First-principles data

rhodium aluminum sulfide (Rh3Al2S) [I4/mmm, tetragonal]
functional: r²SCAN
D_calc: 7.15 g/cc
energy relative to the most stable decomposition products: 160 meV atom⁻¹
cohesion energy: 5.22 eV/atom
total DOS at the Fermi energy: 0.25 per eV per atom

manganese titanium oxide (MnTiO4) [P2_12_12, orthorhombic]
functional: r²SCAN
heat of formation: -2.62 eV/atom